Simulation summary

crystal	case	method	remark	Arrhenius desorption energy E_des of the gaseous product, T = 250 °C [eV]	log10 of the rate coefficient for desorption of the gaseous product in s⁻¹ at 250 °C
methyl-functionalized amorphous SiO₂ (model of SiOCH) with 2.8 Si-CH₃/nm² and 1.4 OH/nm²	reaction OH* + HCOOH → O2CH* + H2O, 1.45 nm² supercell, gas pressure 10 Pa	transition-state theory on ωB97M-V//r2SCAN+rVV10	not checked against measurements; one patch of a glass that a learned potential made; the slab may have a lower form	0.25	12.4